Hf4 Ni5 Sn4 (P-43m) | r²SCAN | bulk elastic modulus: 145 GPa
Ir1 Os1 Ti3 (C2/m) | r²SCAN | bulk elastic modulus: 220 GPa
MnPdPt (Pnma) | r²SCAN | bulk elastic modulus: 179 GPa
C3 Nb2 Ta1 (P6<sub>3</sub>/mcm) | r²SCAN | bulk elastic modulus: 320 GPa
Sn8 Sr1 (P-3m1) | r2SCAN+rVV10 | bulk elastic modulus: 42 GPa
Cu3 O8 Ta1 Ti2 (C2) | r²SCAN | bulk elastic modulus: 118 GPa
Fe<sub>2</sub>S<sub>3</sub> (ferric sulfide) (Cmc2<sub>1</sub>) | r2SCAN+rVV10 | bulk elastic modulus: 29 GPa
O4 Ru2 Sr1 (I4<sub>1</sub>/amd) | r²SCAN | bulk elastic modulus: 157 GPa